First-principles data

[PBE0-D3(BJ)//ωB97X-D3(BJ)] splitting of a free N₂O molecule into neutral N₂ and O fragments, parent molecule: nitrous oxide (remark: not checked against measurements): ΔE_diss(0 K) = 2.02 eV
[ωB97M-V//ωB97X-D3(BJ)] gas-phase dissociation Rh(allyl)(CO)3 → Rh(CO)3 + allyl (remark: not checked against measurements): ΔE_diss(0 K) = 2.30 eV
[ωB97M-V//ωB97X-D3(BJ)] gas-phase dissociation SnH2(PMe3) → SnH(PMe3) + H (remark: not checked against measurements): ΔE_diss(0 K) = 2.72 eV
[r²SCAN-D4//ωB97X-D3(BJ)] gas-phase dissociation MoCp(NH2)2 → Mo(NH2)2 + Cp (remark: not checked against measurements; a ground state's spin is unsure): ΔE_diss(0 K) = 3.25 eV